First-principles data

Calculations on SrNiP in P63/mmc, hexagonal with r2SCAN meta-GGA yield a 3d-projected electron count per Ni site in the occupied bands of 9.0, a centre of gravity of the occupied Ni 3d states with respect to the Fermi energy of -1.60 eV, a 3p-projected electron count per P site in the occupied bands of 4.4 and a centre of gravity of the occupied P 3p states with respect to the Fermi energy of -3.11 eV.

With r2SCAN meta-GGA, we obtain for LaAu5In in I-4m2, tetragonal a 5d-projected electron count per La site in the occupied bands of 2.2, a centre of gravity of the occupied La 5d states with respect to the Fermi energy of -3.06 eV, a 4f-projected electron count per La site in the occupied bands of 0.2, a centre of gravity of the occupied La 4f states with respect to the Fermi energy of -2.59 eV, a 5d-projected electron count per Au site in the occupied bands of 9.7 and a centre of gravity of the occupied Au 5d states with respect to the Fermi energy of -4.67 eV.

With r²SCAN+U, we obtain for Ba2FeInO5 in Cmc21, orthorhombic a 5p-projected electron count per In site in the occupied bands of 0.8, a band center ε_5p − E_VBM of occupied In states of -2.51 eV, a 2p-projected electron count per O site in the occupied bands of 5.2 and a band center ε_2p − E_VBM of occupied O states of -1.56 eV.

Calculations on Mg2Ni3Sb in R-3m with r2SCAN meta-GGA yield a 3d-projected electron count per Ni site in the occupied bands of 9.0, a centre of gravity of the occupied Ni 3d states with respect to the Fermi energy of -1.89 eV, a 5s-projected electron count per Sb site in the occupied bands of 1.6, a centre of gravity of the occupied Sb 5s states with respect to the Fermi energy of -11.08 eV, a 5p-projected electron count per Sb site in the occupied bands of 4.0 and a centre of gravity of the occupied Sb 5p states with respect to the Fermi energy of -5.03 eV.

With r²SCAN+rVV10, we obtain for Ba3CeTe7 in Imm2, orthorhombic a 5p-projected electron count per Ba site in the occupied bands of 6.0, a band center ε_5p − E_VBM of occupied Ba states of -12.94 eV, a 5d-projected electron count per Ce site in the occupied bands of 2.2, a 4f-projected electron count per Ce site in the occupied bands of 1.1, a band center ε_4f − E_VBM of occupied Ce states of -0.61 eV and a 5s-projected electron count per Te site in the occupied bands of 1.8.

Calculations on BaNi2Ga3 in Cmcm with r2SCAN meta-GGA yield a 4p-projected electron count per Ga site in the occupied bands of 2.5 and a centre of gravity of the occupied Ga 4p states with respect to the Fermi energy of -3.19 eV.

Calculations on K4CdV5O15Cl in P4, tetragonal with r2SCAN meta-GGA yield a 3p-projected electron count per K site in the occupied bands of 6.0, a band center ε_3p − E_VBM of occupied K states of -11.11 eV, a 4d-projected electron count per Cd site in the occupied bands of 10, a band center ε_4d − E_VBM of occupied Cd states of -5.85 eV, a 3d-projected electron count per V site in the occupied bands of 2.9 and a band center ε_3d − E_VBM of occupied V states of -3.07 eV.

With r²SCAN+rVV10, we obtain for Rb3LiTh2Te6 in C2/m, monoclinic a 4p-projected electron count per Rb site in the occupied bands of 6.0, a band center ε_4p − E_VBM of occupied Rb states of -10.69 eV, a 6d-projected electron count per Th site in the occupied bands of 2.4, a 5f-projected electron count per Th site in the occupied bands of 0.6, a band center ε_5f − E_VBM of occupied Th states of -0.58 eV and a 5s-projected electron count per Te site in the occupied bands of 1.7.

Calculations on Nb2Ir2InBi in I-42d, tetragonal with r2SCAN meta-GGA yield a 4d-projected electron count per Nb site in the occupied bands of 4.1, a band center ε_4d − E_VBM of occupied Nb states of -2.21 eV, a 5d-projected electron count per Ir site in the occupied bands of 8.0, a band center ε_5d − E_VBM of occupied Ir states of -3.01 eV, a 5s-projected electron count per In site in the occupied bands of 1.1 and a band center ε_5s − E_VBM of occupied In states of -6.04 eV.

With r2SCAN meta-GGA, we obtain for PbAl2GeO6 in C2/c, monoclinic a 4s-projected electron count per Ge site in the occupied bands of 0.5, a band center ε_4s − E_VBM of occupied Ge states of -7.25 eV, a 4p-projected electron count per Ge site in the occupied bands of 1.0, a band center ε_4p − E_VBM of occupied Ge states of -4.16 eV, a 2p-projected electron count per O site in the occupied bands of 5.1 and a band center ε_2p − E_VBM of occupied O states of -2.34 eV.

Calculations on HoCrTeO6 in P-31c, trigonal with r²SCAN+U yield a 5d-projected electron count per Ho site in the occupied bands of 1.1, a band center ε_5d − E_VBM of occupied Ho states of -3.88 eV, a 3d-projected electron count per Cr site in the occupied bands of 4.1, a band center ε_3d − E_VBM of occupied Cr states of -1.96 eV, a 5s-projected electron count per Te site in the occupied bands of 0.7 and a band center ε_5s − E_VBM of occupied Te states of -9.97 eV.

Calculations on Sr2P in R-3m with r²SCAN+rVV10 yield a 3p-projected electron count per P site in the occupied bands of 5.0 and a centre of gravity of the occupied P 3p states with respect to the Fermi energy of -1.87 eV.